First-principles data

cubic indium monophosphide (InP) in F-43m, cubic, under equibiaxial tensile strain in the (100) plane, relaxed along the normal by r2SCAN meta-GGA -> In-P bond length (most elongated bond) under a biaxial strain of 10% 2.638 Å, In-P bond length (most elongated bond) under a biaxial strain of 12% 2.656 Å, In-P bond length (most elongated bond) under a biaxial strain of 14% 2.674 Å, In-P bond length (most elongated bond) under a biaxial strain of 16% 2.694 Å, In-P bond length (most elongated bond) under a biaxial strain of 18% 2.714 Å, In-P bond length (most elongated bond) under a biaxial strain of 20% 2.730 Å